Simulation summary

Q: What does DFT (r2SCAN) give for an ordered alloy with magnesium at a site fraction x = 1/8 on the gallium sublattice of GaAs [F-43m] (neutral Ga7MgAs8 cell of symmetry F-43m, in shear on (111) along [11-2], other stresses relaxed)?
A: The length of the most stretched Ga–As bond at 17.5% shear strain is 2.536 Å, the length of the most stretched Ga–As bond at 21% shear strain is 2.548 Å, the length of the most stretched Ga–As bond at 24.5% shear strain is 2.560 Å, the length of the most stretched Ga–As bond at 28% shear strain is 2.576 Å, the length of the most stretched Ga–As bond at 31.5% shear strain is 2.598 Å and the length of the most stretched Ga–As bond at 33.2% shear strain is 2.613 Å.